Calculated properties

r2SCAN with hybrid band edges predicts that GaN covered by Si0.6Nb0.4O1.6N0.4 (remark: a learned potential made the glass; this method failed a lab check: barrier for electrons) has a conduction band discontinuity (insulator relative to the semiconductor) of 1.51 eV.
r2SCAN+rVV10 with HSE06 band edges gives Ta(110) in contact with Al2O3(100) (β-gallia structure) an n-type barrier height of 2.12 eV.
r2SCAN+rVV10 with HSE06 band edges gives Pm-3m PrHg(110) on F-43m CdTe(110) (remark: this method failed a lab check: a barrier's change between two metals on one substrate; 4f levels left out) an n-type barrier height of 0.140 eV and a p-type barrier height of 1.15 eV.
r2SCAN+rVV10 with HSE06 band edges gives tetragonal CuAl2(101) on cubic RbAu(110) (remark: this method failed a lab check: a barrier's change between two metals on one substrate) an n-type barrier height of -0.276 eV and a p-type barrier height of 0.456 eV.
r2SCAN+rVV10 with HSE06 band edges predicts that Fm-3m Au(111) on Pnna GeAsSe(001) (remark: this method failed a lab check: a barrier's change between two metals on one substrate) has an n-type barrier height of 0.659 eV and a p-type barrier height of 1.62 eV.
r2SCAN+rVV10 with HSE06 band edges predicts that cubic CoAl(100) on cubic Ge(100), lattice match 3 (remark: this method failed a lab check: a barrier's change between two metals on one substrate) has an n-type barrier height of 0.443 eV and a p-type barrier height of 0.228 eV.
r2SCAN+rVV10 with HSE06 band edges predicts that bct In(101) on tetragonal SmSF(001) (remark: this method failed a lab check: a barrier's change between two metals on one substrate; 4f levels left out) has an n-type barrier height of -0.211 eV and a p-type barrier height of 2.25 eV.
r2SCAN+rVV10 with HSE06 band edges gives W(110) in contact with ZnF2(110) (rutile structure) an n-type barrier height of 1.70 eV.
r2SCAN+rVV10 with HSE06 band edges predicts that hexagonal ZrB2(0001) on orthorhombic BaCl2(001), lattice match 3 (remark: this method failed a lab check: a barrier's change between two metals on one substrate) has an n-type barrier height of 0.582 eV and a p-type barrier height of 5.67 eV.
r2SCAN+rVV10 with HSE06 band edges predicts that the Ca2N/1L-MoS2 junction (remark: this method failed a lab check: a barrier's change between two contacts, against spectra) has an n-type barrier height of 0.316 eV and a p-type barrier height of 1.76 eV.
r2SCAN+rVV10 with HSE06 band edges gives Pmmn Ag3Sn(100) on P63/mmc ScAl3C3(0001) (remark: this method failed a lab check: a barrier's change between two metals on one substrate) an n-type barrier height of 0.737 eV and a p-type barrier height of -0.00695 eV.
r2SCAN+rVV10 with HSE06 band edges gives face-centered cubic Au(100) on anti-K2NiF4-type Ca4P2O(001) (remark: this method failed a lab check: a barrier's change between two metals on one substrate) an n-type barrier height of 0.844 eV and a p-type barrier height of 1.19 eV.
r2SCAN+rVV10 with HSE06 band edges gives hexagonal NbN(10-10) on rhombohedral CdCN2(11-20), lattice match 2 (remark: this method failed a lab check: a barrier's change between two metals on one substrate) an n-type barrier height of 2.76 eV and a p-type barrier height of 0.834 eV.
r2SCAN+rVV10 with HSE06 band edges gives Fm-3m Au(100) on Fm-3m CrN(100) (remark: this method failed a lab check: a barrier's change between two metals on one substrate) an n-type barrier height of 0.505 eV and a p-type barrier height of 1.11 eV.
r2SCAN+rVV10 with HSE06 band edges predicts that Pt3Sn(111) in contact with CaF2(111) (fluorite structure) has an n-type barrier height of 4.51 eV.
r2SCAN+rVV10 with HSE06 band edges gives Pm-3m RuAl(100) on Fmmm Rb2P3(111) (remark: this method failed a lab check: a barrier's change between two metals on one substrate) an n-type barrier height of 0.297 eV and a p-type barrier height of 1.06 eV.